Task: estimate the r²SCAN+SOC result for hole carriers in Te₂W (space group P-6m2, No. 187) (remark: The undoped crystal's own electrons and holes change the coefficient by 10 μV/K or more up to 10¹⁹ per cm³ at 900 K, and the second set's often at heavier doping and lower temperature too. Those values hang on the gap, and on giving electrons and holes the same relaxation time. r2SCAN usually makes a gap too narrow. HSE06 gives these bands a gap of 0.97 eV).
Answer: Seebeck coefficient at 600 K and a carrier concentration of 1e+18 cm⁻³ 559 μV K⁻¹, Seebeck coefficient at 600 K and a carrier concentration of 1e+19 cm⁻³ 368 μV K⁻¹, Seebeck coefficient at 600 K and a carrier concentration of 1e+20 cm⁻³ 183 μV K⁻¹ and Seebeck coefficient at 600 K and a carrier concentration of 1e+21 cm⁻³ 60 μV K⁻¹